{"compound": "a-InGaZnO4 (cooling rate 270 K/ps)", "system": "In atom (bonded to 6 O; 3.31 Å from the defect) at interstitial H (charge -1; as H on metal; nearest metals Ga at 1.5 Å, Zn at 2.5 Å, In at 2.6 Å, Zn at 2.9 Å and In at 3.3 Å)", "method": "DFT (r2SCAN)", "remark": "not checked against measurements; a learned potential made the glass; usually not the lowest form at this charge; without the cell's charged background, about 0.2 eV higher per unit of positive charge; with the core hole its sign may differ", "initial-state In 1s core-level binding energy shift relative to the In average in the defect-free film [eV]": -0.13, "initial-state In 1s core-level binding energy shift relative to the same atom in the defect-free structure [eV]": -0.14}